{"compound": "a-HfO2 (6.7 OH/nm²)", "system": "reaction [C4H9S]* + Hf(MeCp)2Me2 → Me* + [C4H9S]Hf(MeCp)2Me (Hf(MeCp)2Me2 = dimethylbis(methylcyclopentadienyl)hafnium) at a full inhibitor layer of butanethiol (bound by BuSH + OH* → C4H9S* + H2O; 3.3 per nm²), 1.19 nm² surface unit cell, gas-phase pressure of 10 Pa", "method": "transition-state theory on r2SCAN+rVV10", "remark": "not checked against measurements; an unconfirmed saddle; in the adsorbed product the ligand only bridges to the surface; one patch of a glass that a learned potential made; the separated products may be too high; with estimated vibrations", "log10(net TOF / s⁻¹) at 150 °C, without competing reactions": -12.1, "log10(net TOF / s⁻¹) at 250 °C, without competing reactions": -10.5, "log10(net TOF / s⁻¹) at 350 °C, without competing reactions": -9.4}
{"compound": "the reaction SiHF2* → SiF2* + H* on Ni/Si-terminated NiSi(111)", "method": "RPBE//rev-vdW-DF2", "activation barrier relative to the adsorbed reactant [eV]": 0.45}
{"compound": "F-covered amorphous SiO2 (4.1 F atoms/nm²)", "system": "ligand transfer F* + BCl3 → Cl* + BFCl2, which hands Cl to a top Si atom (originally bonded to 3 O and 1 F), 1.45 nm² supercell", "method": "ωB97M-V//r2SCAN+rVV10", "remark": "not checked against measurements; one patch of a glass that a learned potential made", "adsorption energy of the unreacted molecule (negative = exothermic) [eV]": -0.49, "ΔE (separated reactants → separated products) [eV]": -0.07, "energy of the adsorbed products relative to the separated reactants, before desorption [eV]": -0.27, "desorption energy of the gaseous reaction product [eV]": 0.20}
{"compound": "SiH3CH2CHCH2* → SiH2CH2CHCH2* + H* on the Si-terminated CoSi2(111) surface", "method": "optB88-vdW//rev-vdW-DF2", "remark": "not checked against measurements", "reaction energy for separately adsorbed reactants and products [eV]": -0.85}
{"compound": "CHCN* dissociation into CH* and CN* on the N/Ti-terminated TiN(100) surface", "method": "harmonic transition-state theory on RPBE//rev-vdW-DF2", "log10(kf/s⁻¹) at 200 °C": -9.0, "log10(kf/s⁻¹) at 300 °C": -5.1, "log10(kf/s⁻¹) at 400 °C": -2.3, "log10 of the reverse reaction rate per site in s⁻¹ at unit coverages and 300 °C": 5.7}
{"compound": "gas-phase dissociative ionization e⁻ + ZnHMe → ZnH⁺ + CH3 + 2 e⁻", "method": "PBE0-D3(BJ)//ωB97X-D3(BJ)", "remark": "not checked against measurements", "Eth (thermochemical, 0 K) [eV]": 10.95}
{"compound": "Ti at the fcc Rh Σ9 (221)[1-10] symmetric tilt GB", "system": "area per solute atom of 0.87 nm²", "method": "r2SCAN", "remark": "not checked against measurements; the host has moments that may be an artifact", "solute segregation energy at the fracture surface, lowest-energy site of both surfaces, relative to a substitutional site in bulk Rh (negative means attraction to the surface) [eV]": -0.44}
{"compound": "an O vacancy in amorphous Ga-Zn oxide (Ga:Zn = 5:1)", "system": "174-atom sample no. 8, Fermi level at the conduction band minimum, against ½O2", "method": "HSE06", "remark": "a learned potential made the glass; not checked against measurements", "E_f + Em (lowest formation energy, long-range migration barrier), q = +2 [eV]": 5.16}
{"compound": "freestanding (001)-oriented monoclinic ZrO2 (P21/c) thin film with a thickness of 6 cation layers", "system": "surface loading of 4 H2O for every 27 Å² of each face", "method": "HSE06 on r2SCAN+rVV10 geometries", "remark": "not checked against measurements; some molecules are loosely bound and turn easily; sensitive to the arrangement of H; the k-mesh can miss a band edge", "electron affinity from the bulk CBM, averaged over both surfaces [eV]": 2.33}
{"compound": "rhombohedral (R3m) InGaZnO4 in which 6.25% of the In is replaced by Ta ([Ta] = 7.7×10²⁰ cm⁻³)", "system": "ordered uncharged dopants in a crystal with separate gallium and zinc layers, r2SCAN-optimized lattice of the undoped material, spin-orbit effects ignored", "method": "LAK on r2SCAN geometries", "remark": "not checked against measurements", "zone-folding-corrected Fermi velocity ratio vF(doped)/vF(undoped band)": 0.93, "spectral weight of the unfolded band at the Fermi surface [%]": 90, "proportion of the band's wavefunction weight on Ta sites at E = EF [%]": 5.6, "pre-doping band weight on the replaced atom at EF [%]": 1.6}
{"compound": "SiHF* → SiF* + H* on the Si-terminated TaSi2(10-12) surface", "method": "harmonic transition-state theory on r2SCAN+rVV10//rev-vdW-DF2", "remark": "the same calculation in rev-vdW-DF2 missed its lab check on barriers; the surface itself rearranges", "log10(kf/s⁻¹) at 200 °C": 12.6, "log10(kf/s⁻¹) at 300 °C": 12.7, "log10(kf/s⁻¹) at 400 °C": 12.8}
{"compound": "gas-phase dissociation GaMe(OiPr) → GaMe + OiPr", "method": "B2GP-PLYP-D3(BJ)//ωB97X-D3(BJ)", "remark": "not checked against measurements", "BDE at 0 K [eV]": 2.46}
{"compound": "SiON wet-etch step in which HF and H3O⁺ jointly cleave the Si-O bond of the model cluster Si(NH2)(OH)2-OSiH3 in water", "system": "with 3 extra waters treated explicitly, 1 mol L⁻¹ preassembled etchant, via an associative path other than the lowest path identified", "method": "ωB97M-V/SMD//B3LYP-D4", "remark": "this method missed its lab check", "effective activation Gibbs energy at 25 °C (maximum rise above the lowest preceding minimum, reactants included) [kJ mol⁻¹]": 53.5}
{"compound": "non-crystalline RuO2 skin on Ru(0001) carrying 3.8 OH groups per nm² (native oxide of ruthenium, modelled)", "system": "tricarbonyl(trimethylenemethane)ruthenium adsorbed on a full inhibitor layer of butanethiol (bound by BuSH + OH* → C4H9S* + H2O; 3.8 per nm²), surface cell area 1.57 nm²", "method": "optB88-vdW//r2SCAN+rVV10", "remark": "not checked against measurements; its electronic state is in doubt; one patch of a glass that a learned potential made", "molecular adsorption energy, E(surface + molecule) − E(surface) − E(molecule) [eV]": -0.79}
{"compound": "one Ni atom filling a single Mo vacancy 1.1 Å beneath the Si-terminated (112) facet of tetragonal-phase MoSi2", "method": "BEEF-vdW on rescaled rev-vdW-DF2 geometries", "remark": "the same calculation in rev-vdW-DF2 missed its lab check on pure metals; metastable, as a structure with a displaced host atom lies lower", "ΔE_subst with ferromagnetic Ni(s) as source and Mo(s) as sink [eV]": 1.10, "energy of the impurity at this site relative to the same kind of site 5.0 Å deep (negative means more stable here) [eV]": -0.77}
{"compound": "reduced-density amorphous InGaZnO4 (ρ = 5.24 g cm⁻³)", "system": "O atom (neighbours In at 2.07 Å (which has 4 O), Ga at 2.07 Å (5 O), Zn at 2.09 Å (4 O), Zn at 2.13 Å (3 O); 2.93 Å from the defect) at an O vacancy (charge +1; the missing O was bonded to 1 In and 2 Zn; nearest metals Zn at 1.7 Å, In at 2.2 Å, Zn at 2.3 Å, Zn at 3.7 Å and In at 4.0 Å)", "method": "LAK on r2SCAN geometries", "remark": "a learned potential made the glass; this form is never the stable one in HSE06", "s-orbital spin population in the atom's PAW sphere [electrons]": 0.004, "p contribution to the atom's net spin in its projector augmented-wave (PAW) sphere [electrons]": 0.046}
{"compound": "flat, uncovered (0001) face of Pt2Al3 in the P-3m1 structure, ending in a layer of Al atoms", "system": "terminated with the top layer 0.97 Å above the next ((Pt)) layer, (1×1) surface cell", "method": "LAK + Boltzmann transport", "remark": "the same calculation in r2SCAN missed its lab check on pure metals", "complement of the specularity parameter, 1 - p (0 for specular scattering)": 0.084, "surface-scattering contribution to the resistivity–thickness product per surface, thick-film limit [μΩ cm nm]": 1.74, "fraction of drift momentum lost in electron scattering, 1 - p, before relaxation (0 if specular)": 0.079, "slope of film resistivity versus inverse thickness per surface, thick-film limit, if surface scattering were fully diffuse [μΩ cm nm]": 20.66}
{"compound": "an O vacancy in amorphous In-Ga-Zn oxide (In:Ga:Zn = 2:1:2)", "system": "mean over sites", "method": "HSE06", "remark": "a learned potential made the glass; not checked against measurements; the RPA puts such levels lower in energy; leaves out sites that trap nothing, so probably too deep for the whole film; some of its traps are shallow in r2SCAN, and may ionise in a larger cell", "Ec − ε(+2/0) [eV]": -0.31, "position of the +2/0 charge-state transition below the conduction band bottom, once each charge state has taken any downhill hop [eV]": -0.44, "trap depth of ε(+2/0) below the CBM, no hop between the two charge states [eV]": 0.01}
{"compound": "Al8Mo3 intermetallic", "space_group": "C2/m", "system": "randomly placed Al vacancies, 6.1 defects per 100 lattice sites, i.e. 8% of the Al sublattice", "method": "PBEsol", "crystal density [g/cm³]": 5.07, "volumetric strain with respect to the ideal crystal with an equal number of sites (error bar of at least 0.5 percentage points) [%]": -2.4}
{"compound": "bare α-Al2O3(0001)", "system": "Hf atom (in C9H24HfN3; bonded to 3 N, and to 3 O of the surface) of the adsorbed product of the step Hf(NEtMe)4 → Hf(NEtMe)3* + NEtMe*, coverage 0.73 per nm²", "method": "r2SCAN ΔSCF on r2SCAN+rVV10 geometries", "remark": "not checked against measurements; the product may have lower forms; less sure for a transition metal in a compound", "initial-state part of the Hf 4f7/2 shift (relative to Hf bonded to 4 N in gaseous Hf(NEtMe)4) [eV]": 2.22}
{"compound": "bare tungsten(110)", "system": "reaction Ta(NtBu)(NMe2)3 → Ta(NtBu)(NMe2)2* + NMe2* (Ta(NtBu)(NMe2)3 = (tert-butylimido)tris(dimethylamido)tantalum) at a full inhibitor layer of butanethiol (bound by BuSH → C4H9* + S* + ½ H2; 2.7 per nm²), less one molecule per cell,, surface cell area 1.48 nm²", "method": "optB88-vdW//r2SCAN+rVV10", "remark": "not checked against measurements; the inhibitors move aside, over an unknown barrier", "reaction energy before product desorption, relative to the separated reactants [eV]": -1.26}
{"compound": "monoclinic gallium oxide", "system": "C(i) defect, spin state with total moment 0 μB for defect charge 0 and 1 μB for defect charge -1, metastable form of the defect at charge 0", "method": "HSE06", "remark": "a lower electronic state was found; one vibration describes it poorly; such barriers missed their lab check, and real ones can be far lower", "classical activation energy for electron capture at charge 0, from the CC diagram [eV]": 1.92}
{"compound": "the gas-phase reaction Fe(C2H4)(CO)4 → Fe(C2H4)(CO)3 + CO", "method": "CCSD(T)//PBE0-D3(BJ)", "remark": "a ground state's spin is unsure; a large T1 diagnostic", "bond dissociation enthalpy at 298 K [kJ mol⁻¹]": 171.1}
{"compound": "single Pb adatom on suspended graphene containing a H-passivated divacancy, one H on each of its 4 edge atoms", "method": "rev-vdW-DF2 on r2SCAN+rVV10 geometries", "remark": "the same calculation in r2SCAN+rVV10 missed its lab check", "maximum binding energy over all sites, relative to the free atom (positive = bound) [eV]": 1.07, "energy at the top of the pass-through barrier, relative to the atom far from the sheet [eV]": 2.72, "energy of the lowest-energy site referenced to the adatom on the pristine sheet [eV]": -0.60, "energy relative to an adatom on the pristine sheet at the transition state for passing through [eV]": 3.19}